Calculated properties

Task: estimate the rev-vdW-DF2 result for AlCl3I* on Al/Sc-terminated Al3Sc(111) (remark: this method missed its lab check).
Answer: energy of formation from Al(s), HCl(g), HI(g) and H2(g) -6.06 eV

Task: estimate the DFT-HSE06 result for one H atom captured in an O vacancy in a-InGaZnO_x (In:Ga:Zn = 1:1:2) (mean over 4 sites with 2 In + 2 Zn around the site, Fermi level at the conduction band minimum, against ½O2 and ½H2) (remark: a learned potential made the glass; not checked against measurements).
Answer: E_f (q = +1) 3.20 eV

Q: What does rev-vdW-DF2 give for adsorbed Zn(C2H5) on Ni(111) (remark: this method missed its lab check)?
A: The formation energy relative to Zn(s), CH4(g) and H2(g) is 0.63 eV.

Q: What does rev-vdW-DF2 give for adsorbed CH3NC(CH3)NCHO on Cu(111) (remark: this method missed its lab check)?
A: The energy of formation from CH4(g), NH3(g), H2O(g) and H2(g) is 4.40 eV.